At the PBEsol on r2SCAN+rVV10 geometries level, a short-circuited SrRuO₃/BaTiO₃/SrRuO₃ (001) capacitor with a tetragonal P4mm film and SrO-terminated electrodes (film: 25 cation layers, termination: TiO₂, electrodes: SrRuO₃ (cubic perovskite) strained to the film, model: abrupt single-domain) (remark: the same calculation in r2SCAN+rVV10 missed its lab check; a band edge is near the Fermi level in r2SCAN+rVV10, so carriers may spill into the film; includes any change in the interface's bonding) shows a switching-induced shift of the electron injection barrier (P away from minus toward the electrode) of 0.81 eV. At the RPBE on r2SCAN+rVV10 geometries level, a wurtzite Al₀.₆₇Sc₀.₃₃N (0001) film sandwiched between short-circuited RuO₂-terminated SrRuO₃(001) electrodes (8 cation planes thick, ordered alloy with zigzag chains of the rarer cation, cubic perovskite SrRuO3 strained to fit the film, single domain) (remark: the same calculation in r2SCAN+rVV10 missed its lab check; the electrode is strained by up to 6.2%; an electrode reconstructed; an interface reacted; a band edge is near the Fermi level in r2SCAN+rVV10, so carriers may spill into the film; includes any change in the interface's bonding) shows a switching-induced shift of the electron injection barrier (P away from minus toward the electrode) of 1.25 eV. At the spin-polarized r2SCAN+rVV10 on geometries relaxed without spin level, (0001)-oriented wurtzite-type AlN between W-terminated WN(0001) electrodes at zero bias (idealized single-domain stack with sharp interfaces, film of 8 cation planes, its in-plane lattice imposed on WN (NiAs prototype)) (remark: the same calculation in r2SCAN+rVV10 missed its lab check; includes any change in the interface's bonding) shows a switching-induced shift of the electron injection barrier (P away from minus toward the electrode) of -0.74 eV. According to TASK on r2SCAN+rVV10 geometries, the Ir(001)/P4mm-BaTiO₃(001)/Ir(001) junction in short circuit (17 cation planes thick, ending in TiO2, fcc Ir strained to fit the film, abrupt single-domain model) (remark: the same calculation in r2SCAN+rVV10 missed its lab check; carriers spilled into the film in r2SCAN+rVV10, so barriers and fields reflect a pinned band edge, not the interface; includes any change in the interface's bonding) has a switching-induced shift of the electron injection barrier (P away from minus toward the electrode) of 0.82 eV.